Computed values

Cd₅Zn₃SSe₇ (space group R3m), (0001) biaxial strain, ε = -3.6% by PET-OMat-S (machine-learned potential) -> energy relative to the unstrained cell 19.85 meV/atom, mean in-plane stress, positive in tension -3.381 GPa
WMoN2 (space group P3m1), +3.6% uniaxial strain along [11-20], other dimensions held by PET-OMAD-S (machine-learned potential) -> energy relative to the unstrained cell 20.71 meV/atom, uniaxial stress, positive in tension 18.12 GPa
GeSi₃ (space group P4̄m2), +3% equibiaxial strain in (100), other strain components zero by r2SCAN meta-GGA -> energy relative to the unstrained cell 25.19 meV/atom, mean in-plane stress, positive in tension 6.121 GPa
BaPbO₂ (space group Pma2), +3% uniaxial deformation along [100], cell otherwise fixed by rev-vdW-DF2 (remark: doubtful) -> energy relative to the unstrained cell 5.260 meV/atom
Sr₂BiTaO₆ (space group Amm2), (010) biaxial strain, ε = +2% by SevenNet-0 (machine-learned potential) -> energy relative to the unstrained cell 3.076 meV/atom, mean in-plane stress, positive in tension 1.357 GPa
t-zirconia, uniaxial strain ε = -0.8% along [100] by PET-OMAD-S (machine-learned potential) -> energy relative to the unstrained cell 0.559 meV/atom, uniaxial stress, positive in tension -1.986 GPa
PtPdAu6 (space group P4/mmm), -1.2% biaxial strain in the (001) plane by DFT (PBE) (remark: doubtful) -> energy relative to the unstrained cell 1.477 meV/atom
Mg₂CdPAs (space group P3m1), (0001) biaxial strain, ε = +1.2% by SevenNet-l3i5 (machine-learned potential) -> energy relative to the unstrained cell 2.010 meV/atom, mean in-plane stress, positive in tension 1.232 GPa